Simulation summary

Ga$_2$B$_2$N$_3$P in Pmm2, No. 25, at 4 GPa by vdW-DF-cx → DOS within ~0.2 eV of E$_F$ 0.187 states/eV per atom
Ti$_2$Si$_3$C$_5$ in R3m, No. 160 by PBE (remark: doubtful) → static k value 19.2